wurtzite GaN (P6<sub>3</sub>mc), point defect Sb<sub>Ga</sub>, charge-neutral
functional: r2SCAN
distance from Sb to N (the 3 nearest N): 2.11 Å
stretching force constant between Sb and N (the 3 nearest N): 10.0 eV/Å²
distance from Sb to N (the 4th nearest N): 2.63 Å
stretching force constant between Sb and N (the 4th nearest N): 0.2 eV/Å²

Σ5 (210)[001] symmetric tilt grain boundary in CsCl-type NiAl
functional: LAK + Landauer transport
remark: the same calculation in r2SCAN missed its lab check on pure metals' clean boundaries
specific resistance: 0.849 fΩ m²
mean electron reflection probability: 46.3 %
Landauer conductance per area: 0.5450 ×10¹⁵ S/m²

H<sub>2</sub>* + F* → HF* + H* over Mo(110) at an F precoverage of 7.1 per nm², surface cell area 1.12 nm²
functional: optB88-vdW//rev-vdW-DF2
remark: the same calculation in rev-vdW-DF2 missed its lab check on clean surfaces' barriers; the layer rearranges into a higher form than its reference, and a lower one may exist
activation barrier from the separately adsorbed reactants: 0.77 eV

pristine W(110), reaction Ru(tmm)(CO)3 → C7H5O3Ru* + H* (by C-H scission; Ru(tmm)(CO)3 = tricarbonyl(trimethylenemethane)ruthenium) at a full inhibitor layer of acetylacetone (enol) (bound by Hacac → C5H7O2* + ½ H2; 2.7 per nm²), 1.48 nm² supercell
functional: r2SCAN+rVV10
Bader charge of the reacting W atom at the transition state: 0.47 e
Bader charge of the reacting C atom at the transition state: -0.56 e
Bader charge of the reacting H atom at the transition state: -0.15 e

short-circuited Al(001)/KNbO<sub>3</sub>(001)/Al(001) capacitor with a tetragonal P4mm film, 16 cation planes thick, ending in NbO2 below and KO above, fcc Al strained to fit the film, abrupt single-domain model, polarized toward the top interface, planes counted from the interface that the polarization points away from
functional: r2SCAN+rVV10
remark: not checked against measurements; an electrode reconstructed
out-of-plane polar cation-anion offset in cation plane 1: 0.27 Å
out-of-plane polar cation-anion offset in cation plane 2: 0.19 Å
out-of-plane polar cation-anion offset in cation plane 3: 0.20 Å
out-of-plane polar cation-anion offset in cation plane 4: 0.12 Å
out-of-plane polar cation-anion offset in cation plane 5: 0.17 Å
out-of-plane polar cation-anion offset in cation plane 6: 0.09 Å

monoclinic HfO<sub>2</sub>, Vac<sub>Hf</sub>-Li<sub>i</sub>, lowest formation energy configuration for each q
functional: HSE06
remark: not checked against measurements
change in formation energy at a hydrostatic volume change of -1.5% (charge -1, Fermi level at the valence band top): 43 meV
change in formation energy at a hydrostatic volume change of +1.5% (charge -1, Fermi level at the valence band top): -10 meV
change in formation energy at -2% biaxial strain in the (001) plane (charge -1, Fermi level at the valence band top): 12 meV
change in formation energy at +2% biaxial strain in the (001) plane (charge -1, Fermi level at the valence band top): -121 meV
change in formation energy at -1% strain under uniaxial stress along [100] (charge -1, Fermi level at the valence band top): 83 meV
change in formation energy at +1% strain under uniaxial stress along [100] (charge -1, Fermi level at the valence band top): -83 meV

gaseous SnCl(OEt)⁺, doublet, cation of: chloro(ethoxo)tin
functional: ωB97X-D3(BJ)
Hirshfeld charge on the Sn atom: 0.80 e
Hirshfeld charge on the Cl atom: -0.12 e
Hirshfeld charge on the ethoxo ligand: 0.32 e
Hirshfeld spin population on the Sn atom: 0.01
Hirshfeld spin population on the Cl atom: 0.01
Hirshfeld spin population on the ethoxo ligand: 0.98

Si (Fd-3m), interstitial N at the perfect screw dislocation, Burgers vector 1/2⟨110⟩, line along ⟨110⟩, core structure: glide set, reconstructed with a double period, one defect per 15.4 Å of line
functional: r2SCAN
remark: this method missed its lab check
binding energy to the dislocation (positive if they attract, Fermi level 0.21 eV above the valence band): 1.91 eV
binding energy to the dislocation (positive if they attract, Fermi level 0.57 eV above the valence band): 2.00 eV